DFT results

* K₆Nb₅V₅O₂₈ (potassium niobium vanadium oxide) (Cm): r2SCAN magnetic moment 0.00 μB per atom
* Ti2SiB2 (P63/mmc): r2SCAN magnetic moment 0.00 μB per atom
* NaNbO3 (Fddd): HSE06 magnetic moment 0.00 μB per atom
* Ti2Ir2PtZn (Cmmm): r2SCAN magnetic moment 0.00 μB per atom